Crystal	Space group	System	Functional	Formation energy [eV/atom]
PdSiS3	Pbam	no spin	rev-vdW-DF2	-0.55
ScCoIn2	Fm-3m, no. 225	-	r²SCAN	-0.12
GaNbMoO7	P-1	-	r²SCAN+rVV10	-2.38
MnFeSi5	P2_1/m, no. 11	-	r²SCAN	-0.14
Y3WN5	P6_3mc, no. 186	no spin	r²SCAN	-1.54
Cu5MoO4	P-1, no. 2	-	r²SCAN	-0.88
Ti2Nb7S14	Cmcm, no. 63	-	r²SCAN	-1.44
CoIn2Te4	Cm, no. 8	-	r²SCAN	-0.30
ZrTiO2	P-6, no. 174	-	r²SCAN	-2.81
YCu3Ge2	Cmcm, no. 63	-	r²SCAN	-0.42
HfAuGeAs	P4/nmm, no. 129	-	r²SCAN	-0.42
YAu3O6	Pmmn, no. 59	-	r²SCAN	-1.13
Cr2ZnGe	Pmmn, no. 59	-	r²SCAN	-0.02
Cu3Sn2O5	P1	-	HSE06+D3	-0.97
Mg3Fe9O15N	R3m	-	r²SCAN	-1.82
TiMo3B8	Pm	-	r²SCAN	-0.56
Ba2MoN2	Cmcm	-	r²SCAN	-0.61
AgZnInSe3	Cm, no. 8	-	r²SCAN+rVV10	-0.59
Te2Se2O3	P-1, no. 2	-	r²SCAN+rVV10	-0.67
Cs3In5Si4O14	P-6m2, no. 187	-	r²SCANh	-2.16
Mn2BiSb	Pnma	-	r²SCAN	-0.14
Ti3MoN5	P2_1/m, no. 11	no spin	r²SCAN	-1.35
BiSbSe4	C2/m, no. 12	-	r²SCAN+rVV10	-0.27
In2Ge2Te5	P1, no. 1	-	r²SCAN+rVV10	-0.24
Ba5SrAuScHf2Ti2O18	Imm2, no. 44	-	r²SCAN	-3.12
Sc2TiPt3	Immm	-	r²SCAN	-1.23
InMo3S3	P6_3/m, no. 176	-	r²SCAN+rVV10	-0.61
NiSnSb2S6	P2_1/c, no. 14	-	r²SCAN+rVV10	-0.39
TcMn4Os3	P-6m2	-	r²SCAN	0.01
Sr2NiRhO6	I4/m, no. 87	-	r²SCAN+U	-1.91
Cu2RuO6	P6_3/mcm, no. 193	-	r²SCAN	-0.46
Ni3Sb4	P2/m, no. 10	no spin	r²SCAN+rVV10	-0.21